Calculated properties

[r2SCAN] Pd2Al3 [P-3m1], cleavage along the (11-20) plane, D513, separation between layers spaced 2.11 Å, each face exposing Pd and Al: broken-bond density = 42.5 per nm², longitudinal elastic constant normal to the plane = 238 GPa
[HSE06 ΔSCF] amorphous Al2O3 capped with amorphous HfO2, Hf atom (bonded to 6 O at 1.92 to 2.23 Å; 3.0 Å from the defect's centre; 5.9 Å into the amorphous HfO2 from the other interface) at interstitial H (charge +1; 4.7 Å into the amorphous HfO2 from the interface) in a stack (remark: atoms' shifts narrowly missed their lab check; one small model of the interface; the frozen core made Hf's shifts 21% too large in test molecules): defect-induced shift in the Hf 4f binding energy of the same atom = 0.16 eV
[r2SCAN+rVV10] β-Si3N4(0001) with a mixed termination of 6.0 NH2 nm⁻² and 6.0 NH nm⁻², etch step (*N)2(*NH)Si(OCH3) + HCl(g) → (*N)2(*NH)SiCl + CH3OH(g) (HCl replacing OCH3), A_cell = 1.50 nm² (remark: the saddle may be that of another motion; charges from the smooth valence density): Bader effective charge of the reacting Si atom at the reaction's saddle point = 2.93 e, Bader effective charge of the reacting O atom at the reaction's saddle point = -1.25 e, Bader effective charge of the reacting Cl atom at the reaction's saddle point = -0.77 e, Bader effective charge of the reacting H atom at the reaction's saddle point = 0.65 e
[r2SCAN] molybdenum disilicide [I4/mmm], native Si interstitial (Si_i) (remark: this method missed its lab check on diffusion in compounds; may not be converged with the cell's size): Ea for diffusion in the a–b plane, formation energy included, stoichiometric material at 300 °C = 5.43 eV
[r2SCAN] titanium trialuminide [I4/mmm], Sc at the Al position (Sc_Al), lowest-energy inequivalent site, rich limits bounded by the elemental phases or spontaneous vacancy formation, competing compounds not considered (remark: not checked against measurements): dissolution energy of Sc from bulk Sc (Ti-rich) = -0.03 eV, dissolution energy of Sc from bulk Sc (Al-rich) = 0.55 eV
[rev-vdW-DF2] OH-terminated α-cristobalite SiO2(101) with 4.9 single Si-OH groups per nm², band of the bend of CH bonded to two C and Zr (the 6th highest in wavenumber of 6 such; 3 modes per cell) at the reacting site after the step O-SiMe3* + ZrCp(NMe2)3 → O-Zr(C5H5)(NMe2)2* + SiMe3(NMe2) (earlier: SiMe3(NMe2) binds at O-H and loses NMe2 as HNMe2), 1.6 nm² per periodic cell (remark: not checked against measurements; the product may have lower forms): IR band intensity per simulation cell (electric field along the surface normal) = 38 km/mol
[HSE06] F on N's site with added H near the interface of Al2O3 on GaN(0001), 0.4 Å inside GaN from interface 1, Al2O3/GaN on the (0001) Ga face (remark: one site in one model): integrated spin density in charge state 0 = 1 μB, maximum Hirshfeld spin moment on a single atom (Ga), charge state 0 = 0.34 μB
[r2SCAN+rVV10] tetragonal P42/nmc ZrO2 with La substituting 3.12% of the cation sites and H substituting 1.56% of the anion sites, stress-free, Zr31LaO63H SQS supercell, one configuration: mean Born charge of lanthanum = 4.13 e, mean Born charge of zirconium = 5.44 e, mean Born charge of oxygen = -2.73 e, mean Born charge of hydrogen = -0.96 e
[a mean-field microkinetic model on r2SCAN+rVV10//rev-vdW-DF2 (worse than guessing on published processes)] two-step thermal ALD of Ru on Ru(10-11), with a ruthenocene dose followed by a NH3 dose, doses: 10 Pa for 2 s then 100 Pa for 10 s, with 5 s purges (remark: this model missed its lab check; the model has no sink for the precursor's carbon, so any that stays limits growth; no growth of Ru, with solid C favoured; that may be false, as this functional puts deposition too far uphill): net Ru atom uptake per ALD cycle at 100 °C = 0.00 atoms/nm², net Ru atom uptake per ALD cycle at 200 °C = 0.00 atoms/nm², net Ru atom uptake per ALD cycle at 300 °C = 0.00 atoms/nm²
[DD-PBE0] substitutional Cl at the O site in a-InGaZnO with In:Ga:Zn = 1:3:2, nearest neighbors of the original O atom: Ga (1.84 Å), Zn (1.98 Å), Ga (2.01 Å), Zn (2.16 Å) (remark: a learned potential made the glass; not checked against measurements; one site in one model; a lower form of another sort isn't counted): Fermi level, counted upwards from the conduction band minimum, at which the ion takes two electrons and parts into a neutral O vacancy and a distant ion (charge +1) = -0.42 eV
[PBE0-D3(BJ)//ωB97X-D3(BJ)] the product complex of the gas-phase silylation TaBr5 + Si2Cl6 → Ta(SiCl3)Br4 + SiBrCl3, singlet (remark: not checked against measurements): H(298 K) − ΣH(free reactants, 298 K) = 10.2 kJ/mol
[PBEsol on r2SCAN geometries] gallium phosphide [F-43m], P recoil, PKA coordinated by 4 Ga, 144-atom supercell, 0 K, recoil direction [1 0.08 0.09], 55° from the direction to a bonded neighbor, impact parameter 1.4 Å with the Ga atom 4.3 Å ahead, single trajectory, PKA energy 15.7 eV (remark: not checked against measurements): stored defect energy after relaxation = 6.71 eV